BF* → B* + F* on Mo(321) | harmonic transition-state theory on rev-vdW-DF2 (remark: this method missed its lab check on barriers) | log10 of the forward rate coefficient in s⁻¹ at 200 °C: 5.9 | log10 of the forward rate coefficient in s⁻¹ at 300 °C: 7.0 | log10 of the forward rate coefficient in s⁻¹ at 400 °C: 7.9 | log10 k<sub>b</sub> (s⁻¹ per site, unit coverages) at 300 °C: 3.4
reaction Ru(cyclo[C(C(CH3)2)CHCHC(CH3)CHCH])* → Ru* + cyclo[C(C(CH3)2)CHCHC(CH3)CHCH]* on Ru(0001) | harmonic transition-state theory on r²SCAN+rVV10//rev-vdW-DF2 (remark: the same calculation in rev-vdW-DF2 missed its lab check on barriers; the barrier may be too low, as DFT didn't follow the whole path) | log10 of the forward rate coefficient in s⁻¹ at 200 °C: 7.2 | log10 of the forward rate coefficient in s⁻¹ at 300 °C: 8.0 | log10 of the forward rate coefficient in s⁻¹ at 400 °C: 8.5 | log10 k<sub>b</sub> (s⁻¹ per site, unit coverages) at 300 °C: 4.6